Computed values

According to r2SCAN+rVV10, one F atom on free-standing monolayer h-BN with a four-atom hole (one N and its three neighbours) whose 6 rim atoms are replaced by O (remark: r2SCAN+rVV10 missed the one such barrier measured) has an activation energy for crossing the sheet from the site where it lands of 1.70 eV, a relative energy ΔE at the permeation TS (vs. free atom) of -0.13 eV, an energy relative to ½ F2 (at the transition state for passing through) of 0.72 eV and an energy relative to an adatom on the pristine sheet (at the transition state for passing through) of 1.50 eV. At the HSE06+rVV10 on r2SCAN+rVV10 geometries level, single Ni atom on S-deficient freestanding monolayer GaS, one S atom removed from the top surface (remark: not checked against measurements; a trap on the path costs more to leave; from below, a trap on the path costs more to leave) shows a ΔE‡ for downward passage through the sheet, relative to the landing site on the upper face of 1.66 eV and a bottom-to-top penetration barrier (E_b) from the as-landed adsorbed state of 0.47 eV. According to RPBE on r2SCAN+rVV10 geometries, one zinc atom on an unsupported 1T-phase ZrS2 monolayer with one sulfur vacancy on the upper side (remark: not checked against measurements; assumes that the spin changes freely) has a ΔE‡ for downward passage through the sheet, relative to the landing site on the upper face of 2.05 eV and a bottom-to-top penetration barrier (E_b) from the as-landed adsorbed state of 0.93 eV. According to r2SCAN+rVV10, 1T-ZrS2 monolayer, free-standing, with adjacent upper-face and lower-face S vacancies at minimum separation and one Au atom (remark: not checked against measurements; the empty opening is metastable; leaving the opening costs more) has a permeation barrier across the sheet, referenced to the landing site of 1.27 eV. At the RPBE on r2SCAN+rVV10 geometries level, single In atom on Se-deficient freestanding monolayer GaSe, one Se atom removed from the top surface (remark: not checked against measurements) shows a ΔE‡ for downward passage through the sheet, relative to the landing site on the upper face of 2.51 eV and a bottom-to-top penetration barrier (E_b) from the as-landed adsorbed state of 2.42 eV. According to rev-vdW-DF2 on r2SCAN+rVV10 geometries, Ti adatom on free-standing 1H-MoTe2 monolayer with a Mo monovacancy (remark: not checked against measurements; the top is a crossing of two electronic states; a trap on the path costs more to leave; leaving the opening costs more) has a permeation barrier across the sheet, referenced to the landing site of 0.15 eV. According to RPBE on r2SCAN+rVV10 geometries, isolated sodium atom on a free-standing hexagonal BN monolayer with a quadruple vacancy, formed by removing one B atom and the three atoms bonded to it (remark: not checked against measurements) has a permeation barrier across the sheet, referenced to the landing site of 0.66 eV. At the rev-vdW-DF2 on r2SCAN+rVV10 geometries level, one zirconium atom on an unsupported 1T-phase SnS2 monolayer with one sulfur vacancy on the upper side (remark: not checked against measurements; may not be converged; a trap on the path costs more to leave; from below, a trap on the path costs more to leave; the highest hop lies on one face, not in the crossing) shows a ΔE‡ for downward passage through the sheet, relative to the landing site on the upper face of 0.48 eV and a bottom-to-top penetration barrier (E_b) from the as-landed adsorbed state of 1.32 eV. At the r2SCAN+rVV10 level, one Pt atom on free-standing graphene with a single C vacancy whose 3 rim atoms are replaced by N (remark: not checked against measurements; assumes that the spin changes freely) shows a permeation barrier across the sheet, referenced to the landing site of 2.38 eV. According to RPBE on r2SCAN+rVV10 geometries, one Zn adatom on free-standing monolayer 1H-MoS2 with one Mo replaced by Re (remark: not checked against measurements) has a permeation barrier across the sheet, referenced to the landing site of 4.90 eV. At the r2SCAN+rVV10 level, one K atom on free-standing pristine monolayer 1H-WSe2 (remark: not checked against measurements) shows a permeation barrier across the sheet, referenced to the landing site of 8.54 eV. At the HSE06+rVV10 on r2SCAN+rVV10 geometries level, lone Li atom on a substrate-free pristine 1H-MoS2 single layer (remark: not checked against measurements) shows a permeation barrier across the sheet, referenced to the landing site of 3.94 eV. At the HSE06+rVV10 on r2SCAN+rVV10 geometries level, one Sb atom on free-standing pristine monolayer 1H-MoSe2 (remark: not checked against measurements; assumes that the spin changes freely) shows a permeation barrier across the sheet, referenced to the landing site of 4.10 eV. At the rev-vdW-DF2 on r2SCAN+rVV10 geometries level, single Li atom on free-standing monolayer 1H-WS2 with a V_WS3 vacancy complex (one W and three neighbouring S, cut from the upper face) (remark: not checked against measurements; leaving the opening costs more) shows a ΔE‡ for downward passage through the sheet, relative to the landing site on the upper face of 0.25 eV and a bottom-to-top penetration barrier (E_b) from the as-landed adsorbed state of 0.30 eV. At the rev-vdW-DF2 on r2SCAN+rVV10 geometries level, one Li atom on free-standing pristine monolayer GaS (remark: not checked against measurements) shows a permeation barrier across the sheet, referenced to the landing site of 1.23 eV. According to r2SCAN+rVV10, one Rh adatom on free-standing monolayer 1H-MoS2 with two S vacancies, one per face at the closest possible separation, under 2% biaxial tensile strain (remark: not checked against measurements; leaving the opening costs more) has a permeation barrier across the sheet, referenced to the landing site of 1.43 eV. According to r2SCAN+rVV10, single Ru atom on free-standing monolayer 1H-WS2 with one S of the top layer substituted by O (remark: not checked against measurements; assumes that the spin changes freely) has a ΔE‡ for downward passage through the sheet, relative to the landing site on the upper face of 3.47 eV and a bottom-to-top penetration barrier (E_b) from the as-landed adsorbed state of 3.83 eV. At the RPBE on r2SCAN+rVV10 geometries level, single Au atom on free-standing monolayer 1H-MoS2 with a V_MoS3 vacancy complex (one Mo and three neighbouring S, cut from the upper face) (remark: not checked against measurements; a trap on the path costs more to leave; from below, a trap on the path costs more to leave; leaving the opening costs more) shows a ΔE‡ for downward passage through the sheet, relative to the landing site on the upper face of 0.36 eV and a bottom-to-top penetration barrier (E_b) from the as-landed adsorbed state of 0.25 eV. At the HSE06+rVV10 on r2SCAN+rVV10 geometries level, lone In atom on a substrate-free pristine 1H-MoTe2 single layer (remark: not checked against measurements) shows a permeation barrier across the sheet, referenced to the landing site of 2.58 eV. At the rev-vdW-DF2 on r2SCAN+rVV10 geometries level, Ni adatom on free-standing 1H-MoS2 monolayer with a Mo monovacancy (remark: not checked against measurements; leaving the opening costs more) shows a permeation barrier across the sheet, referenced to the landing site of 0.13 eV. According to r2SCAN+rVV10, single Ta atom on free-standing monolayer 1H-MoS2 with one S of the top layer substituted by O (remark: not checked against measurements; a trap on the path costs more to leave; from below, a trap on the path costs more to leave) has a ΔE‡ for downward passage through the sheet, relative to the landing site on the upper face of 2.29 eV and a bottom-to-top penetration barrier (E_b) from the as-landed adsorbed state of 1.16 eV. According to HSE06+rVV10 on r2SCAN+rVV10 geometries, single Al atom on free-standing graphene with a C monovacancy whose 3 edge atoms are substituted by N (remark: not checked against measurements; leaving the opening costs more) has a permeation barrier across the sheet, referenced to the landing site of 1.79 eV. According to r2SCAN+rVV10, Ir (single atom) / free-standing pristine 1L 1T-SnS2 (remark: not checked against measurements) has a permeation barrier across the sheet, referenced to the landing site of 1.79 eV. According to RPBE on rev-vdW-DF2 geometries, Zn/1H-TaS2 monolayer with one upper-face S monovacancy (one Zn atom, no substrate) (remark: not checked against measurements) has a ΔE‡ for downward passage through the sheet, relative to the landing site on the upper face of 3.70 eV and a bottom-to-top penetration barrier (E_b) from the as-landed adsorbed state of 3.02 eV.